Within GGA-PBEsol, Ga3Al2P2Bi3 (R3m) (remark: metallic, and in good metals electrons carry most of the heat; the lattice part leaves out scattering by electrons, so may be too high) is found to have a lowest optical phonon at the zone centre (negative if imaginary) of 24.56 cm⁻¹, a mean lattice thermal conductivity at 300 K of 4.729 W/(m K), a lattice thermal conductivity across the c axis at 300 K of 6.001 W/(m K) and a mean lattice thermal conductivity at 300 K with a single isotope of each element of 4.743 W/(m K).